r²SCAN run on SnRuSe in P21/c finished: ε′(633 nm) = 11, Im(ε) at 633 nm = 13
r²SCAN run on La7Ga3N2 in Cmmm finished: ε′(633 nm) = -4.6, Im(ε) at 633 nm = 19
r²SCAN run on Ca6ZnIn5 in Cmmm finished: ε′(633 nm) = -8.9, Im(ε) at 633 nm = 12
r²SCAN run on LaCo3Cu2 in #191 finished: ε′(633 nm) = 4.4, Im(ε) at 633 nm = 29
r²SCAN run on ScMgCuGa in #216 finished: ε′(633 nm) = -3.2, Im(ε) at 633 nm = 12
r²SCAN run on Fe3Co5 in #65 finished: ε′(633 nm) = -0.54, Im(ε) at 633 nm = 18
r²SCAN run on BaLa2Zn3 in #123 finished: ε′(633 nm) = -5.9, Im(ε) at 633 nm = 19
r²SCAN run on Mg2PdSi2 in #127 finished: ε′(633 nm) = 18, Im(ε) at 633 nm = 21
r²SCAN run on La2Pd2Cu3 in C2/m finished: ε′(633 nm) = -5.3, Im(ε) at 633 nm = 15
r²SCAN run on CaAu11Si in #12 finished: ε′(633 nm) = -12, Im(ε) at 633 nm = 13
r2SCAN+rVV10 run on BaCuBi2 in #63 finished: ε′(633 nm) = 2.2, Im(ε) at 633 nm = 12
r²SCAN run on Pd5Au4Al4 in #87 finished: ε′(633 nm) = -8.3, Im(ε) at 633 nm = 14
r²SCAN run on ZrTa5Ru6 in #10 finished: ε′(633 nm) = 6.5, Im(ε) at 633 nm = 25
r²SCAN run on Sr2Pt3CuGe4 in #115 finished: ε′(633 nm) = -9.6, Im(ε) at 633 nm = 14
r²SCAN run on PdAl4Si in #141 finished: ε′(633 nm) = 12, Im(ε) at 633 nm = 35
r2SCAN+rVV10 run on ZrSnBi in #129 finished: ε′(633 nm) = 14, Im(ε) at 633 nm = 21
r²SCAN run on YPt2Ga in #194 finished: ε′(633 nm) = -4.7, Im(ε) at 633 nm = 12
r²SCAN run on MoPd6Cu in #123 finished: ε′(633 nm) = -17, Im(ε) at 633 nm = 42
r²SCAN run on Ag4Al7 in #12 finished: ε′(633 nm) = -30, Im(ε) at 633 nm = 30
r²SCAN run on SrMg8Ag4 in #139 finished: ε′(633 nm) = -16, Im(ε) at 633 nm = 8.3
r²SCAN run on HfPd6Pt5 in #71 finished: ε′(633 nm) = -13, Im(ε) at 633 nm = 24
r²SCAN run on YAu4Zn2 in #139 finished: ε′(633 nm) = -8.8, Im(ε) at 633 nm = 19
r²SCAN run on PrRhIn5 in #123 finished: ε′(633 nm) = 0.64, Im(ε) at 633 nm = 26
r²SCAN run on BaSrPt4Sn2 in #187 finished: ε′(633 nm) = -5.4, Im(ε) at 633 nm = 9.1